Calculated properties

At the hybrid DFT (HSE06) level, La6Cd3In in Pmm2, #25 shows a calculated VBM–CBM gap of 0.0 eV.
At the DFT (r2SCAN) level, MgCdZn3SSe4 in Cm, #8 shows a ΔE_f of -1.0 eV per atom.